formula, space group, case, theory, remark, mean transverse normal strain [%]
BaCuF₄, Cmc2₁, [100] axis strained uniaxially by +1%, PBEsol, doubtful, -0.456
t-Se, -, [0001] axis strained uniaxially by -2%, PBE+D3(BJ), -, 1.211
MoFeCo₂P₂, P6̄2m, [0001] axis strained uniaxially by +1%, PBE, -, -0.277
NaLi₂H₃, P3̄m1, [112̄0] axis strained uniaxially by +1%, PBEsol, -, -0.129
Cd₄Hg₂SSe₅, P3m1, [0001] axis strained uniaxially by +0.5%, r²SCAN, -, -0.159
Sc₂GaN₃, P3̄m1, [112̄0] axis strained uniaxially by -0.8%, PBEsol, -, 0.214
Mn₂NiCuSb₂, R3m, [0001] axis strained uniaxially by +1.6%, PBEsol, -, -0.445
MgInAlO4, R3m, -1% uniaxial strain along [1-100], PBEsol, -, 0.337
ThRu₂Ge₂, I4/mmm, [110] axis strained uniaxially by +1.6%, r²SCAN, -, -0.404
In₃GaTe₄, I422, [001] axis strained uniaxially by -2.4%, PBEsol, -, 0.732
SrSn₂Si₂, P3̄m1, [0001] axis strained uniaxially by +0.75%, PBE, -, -0.137
TiTa3NbC5, R3m, -3% uniaxial strain along [0001], PBEsol, -, 0.814